First-principles data

[r2SCAN+rVV10] a bilayer of PtSSe (S-Pt-Se from the bottom) on H-MoTe2 with its upper layer shifted 5/6 of the cell's long diagonal from AbA AcB stacking, sites lettered from the bottom, anions in capitals, strained to a common lattice, AbA BaC is at 1/3 (remark: not checked against measurements): E − E(AbA BaC) = 63.32 meV per unit cell, vdW gap d_vdW (atomic plane to atomic plane) = 3.644 Å, electrostatic potential difference (vacuum above minus vacuum below) = 498.5 mV
[rev-vdW-DF2] MgCl2 on H-MoTe2 (antiparallel heterobilayer, AbA AcB stacking), stacking order: bottom → top, anions: uppercase, in-plane lattices: strained to match (remark: not checked against measurements; sensitive to the choice of valence shells): E − E(AbA BaC) = 48.80 meV per unit cell, vdW gap d_vdW (atomic plane to atomic plane) = 3.921 Å
[LDA] antiparallel bilayer of ZrS2 on H-MoTe2 in AbA CbA stacking, stacking order: bottom → top, anions: uppercase, in-plane lattices: strained to match (remark: not checked against measurements; rough, as the gap is nearly or fully closed): E − E(AbA BaC) = -34.84 meV per unit cell, vdW gap d_vdW (atomic plane to atomic plane) = 2.911 Å, electrostatic potential difference (vacuum above minus vacuum below) = -525.5 mV, rigid-layer shear mode frequency = 23.5 1/cm, rigid-layer LBM frequency = 39.3 1/cm
[r2SCAN+rVV10] HfS2 on H-MoTe2 (antiparallel heterobilayer, AbA AcB stacking), stacking order: bottom → top, anions: uppercase, in-plane lattices: strained to match (remark: not checked against measurements; rough, as the gap is nearly or fully closed): E − E(AbA BaC) = 66.32 meV per unit cell, vdW gap d_vdW (atomic plane to atomic plane) = 3.880 Å, electrostatic potential difference (vacuum above minus vacuum below) = -168.6 mV
[RPA@PBEsol on r2SCAN+rVV10 geometries] antiparallel bilayer of PtS2 on H-MoTe2 midway between AbA BaC and AbA CbA stacking, stacking order: bottom → top, anions: uppercase, in-plane lattices: strained to match (remark: not checked against measurements; sensitive to the layer spacing, which this method didn't relax): E − E(AbA BaC) = 21.32 meV per unit cell